When gaseous BiBr (name: bismuth monobromide) is calculated with ωB97X-D3(BJ), the Hirshfeld atomic charge of Bi is 0.21 e, the Hirshfeld atomic charge of Br is -0.21 e, the Hirshfeld ρ_s(Bi) is 1.85 and the Hirshfeld ρ_s(Br) is 0.15.